Calculated properties

At the HSE06 hybrid DFT level, monoclinic Al2PSb in Cm shows a calculated band gap of 1.42 eV.